Q: What does HSE06 hybrid DFT give for C8H16Cl2O2Pt [C2/c]?
A: The theoretical bandgap is 4.34 eV.